First-principles data

## Nb6Cu7(20-25) (R-3m)
DFT-r2SCAN results
specific surface energy: 2.2 J/m^2

## CaPd2Ga(0001) (P63/mmc)
DFT-r2SCAN results
specific surface energy: 1.0 J/m^2

## ErCu4Be(10-10) (P-6m2)
DFT-r2SCAN results
specific surface energy: 1.6 J/m^2

## HoPtIn(20-21) (P-62m)
DFT-r2SCAN results
specific surface energy: 1.2 J/m^2

## ordered Hg0.2Cd0.8Te(120) (I-4)
r²SCAN+rVV10 results
specific surface energy: 0.3 J/m^2

## La3ZnO6(131) (Cmc21)
DFT-r2SCAN results
specific surface energy: 0.8 J/m^2

## L12-ordered CoNi3(110)
DFT-r2SCAN results
specific surface energy: 2.5 J/m^2

## Ca2Sn3O8(31-1) (C2/m)
DFT-r2SCAN results
specific surface energy: 1.0 J/m^2

## LiCuIn4(211) (I4/mcm)
DFT-r2SCAN results
specific surface energy: 0.5 J/m^2

## chalcopyrite AGS(102)
DFT-r2SCAN results
specific surface energy: 0.5 J/m^2

## Co6Si2B(11-21) (P-62m)
DFT-r2SCAN results
specific surface energy: 2.2 J/m^2

## CaRh3Si2(121) (Imma)
DFT-r2SCAN results
specific surface energy: 1.8 J/m^2

## CaZn3Ga(110) (I4mm)
DFT-r2SCAN results
specific surface energy: 1.0 J/m^2

## U2ScNi9(01-15) (R3m)
DFT-r2SCAN results
specific surface energy: 2.1 J/m^2

## La17Sc6SbO36(001) (P1)
DFT-PBEsol results
remark: may be polar
specific surface energy: 1.1 J/m^2

## W3Fe2Si3(0001) (P63/mcm)
DFT-r2SCAN results
specific surface energy: 2.1 J/m^2

## MoIn3Al8Sb12 (P1), (1-32) surface
r²SCAN+rVV10 results
specific surface energy: 0.7 J/m^2

## Cu3Au4In(112) (I4/mmm)
DFT-r2SCAN results
remark: perhaps lowered by a distortion
specific surface energy: 1.0 J/m^2

## Mg2ZrIr3(132) (Cmmm)
DFT-PBEsol results
specific surface energy: 2.1 J/m^2

## Sc2RhGa (Fm-3m), (111) surface
r²SCAN+rVV10 results
specific surface energy: 1.6 J/m^2

## Rb6PdSn2(0001) (R-3m)
DFT-r2SCAN results
specific surface energy: 0.1 J/m^2

## Sr2Sc2O5(010) (Ima2)
r²SCAN+rVV10 results
specific surface energy: 1.4 J/m^2

## Zr2MnFe3(11-23) (R-3m)
DFT-r2SCAN results
specific surface energy: 2.3 J/m^2

## CaLaCo4Ge4 (P4/mmm), (001) surface
DFT-r2SCAN results
specific surface energy: 1.1 J/m^2